Computed values

Cd5Se4Te [No. 160] | TASK | average electron effective mass: 0.14 m₀
BaCa3Se4 [No. 221] | OFR2 | E_f: -2.08 eV atom⁻¹
Ti3VMo2Ru2N4 [No. 5] | PET-MAD-S 1.6 (machine-learned potential) | isotropic shear modulus μ (Hill approximation): 94.54 GPa | Young's modulus (Voigt–Reuss–Hill average): 246.6 GPa | maximum phonon frequency at Γ (simulation cell): 661.2 cm-1 | mixing energy relative to Ti2MoRuN2 and V2MoRuN2 in the Imm2 structure: 6.492 meV/atom | isotropic Poisson ratio (VRH): 0.304 | longitudinal wave velocity of the polycrystalline aggregate: 6.596 km/s
CaBiO2I [No. 107] | r²SCAN | average volume per atom: 21.6 Å³ per atom
MgZn3Sn4As8 [No. 1] | r2SCAN+rVV10 | E_f: -0.27 eV atom⁻¹
BaV2PdO8 [No. 147] | PBEsol | compression modulus: 40 GPa
MgHgS2 [No. 122] | AM05 | harmonic mean of the directional hole effective masses: 0.425 m₀
SiBr4 [No. 121], P = 4 GPa | LDA (remark: without LO-TO splitting) | maximum zone-center phonon frequency (no LO-TO splitting): 483 cm-1